Computed values

At the PBEsol+U+SOC level, a (0001) slab of rhombohedral MgMn₂F₆ (R3̄) (d_slab = 10.1 Å) (remark: doubtful: it includes the strain energy of another functional's geometry) shows a surface energy of 0.12 J/m2.
At the r2SCAN+D3(BJ)-ATM level, monoclinic Sr₆Y₃CdAg₅ (C2/m) (two widely spaced dopants) shows a density of states within about 0.4 eV of the Fermi level of 0.885 states/eV per atom.